Calculated properties

Crystal, Space group, Case, Theory, Remark, Result
ZrMoN (zirconium molybdenum nitride), No. 129, interstitial Cl atom, r²SCAN, with one N atom pushed out of its site, relaxation volume of one Cl interstitial 16.2 Å^3
Hf3GeN, No. 63, interstitial Cl atom, r²SCAN, with one N atom pushed out of its site, relaxation volume of one Cl interstitial 17.9 Å^3
FeCo2B (iron cobalt boride), No. 62, interstitial Cl atom, r²SCAN, with one B atom pushed out of its site, relaxation volume of one Cl interstitial 17.8 Å^3
Pt2Ge5 (platinum germanide), No. 15, interstitial Cl atom, r²SCAN, -, relaxation volume of one Cl interstitial 49.8 Å^3; net spin moment change of the simulation cell after inserting one chlorine atom 0.00 μ_B
BaCu8P4 (barium copper phosphide), No. 87, interstitial Cl atom, r²SCAN, -, relaxation volume of one Cl interstitial 28.8 Å^3; net spin moment change of the simulation cell after inserting one chlorine atom 0.00 μ_B
VP4 (vanadium phosphide), No. 15, interstitial Cl atom, r²SCAN, -, relaxation volume of one Cl interstitial 32.2 Å^3; net spin moment change of the simulation cell after inserting one chlorine atom 1 μ_B
Zr2AlC MAX phase, No. 194, interstitial Cl atom, r²SCAN, with one Al atom pushed out of its site, relaxation volume of one Cl interstitial 1.7 Å^3
Y2HfN3 (yttrium hafnium nitride), No. 71, interstitial Cl atom, r²SCAN, with one N atom pushed out of its site, relaxation volume of one Cl interstitial 23.4 Å^3